Calculated properties

According to DFT (PBE), BeCdS5Zn3 in P1, no. 1 has a density of 4.00 g/cm³, an energy above competing phases of 22 meV/atom and a cohesive energy of 3.13 eV/atom.

According to DFT (r2SCAN), Yb2NiH in Cmcm (remark: the magnetic order is undecided) has a largest atomic moment of 0.28 μB, a magnetisation of 0.05 T, a size of the spin polarisation at Fermi level of 64 % and a lead of parallel spins over the best other order of 0.0 meV per magnetic atom.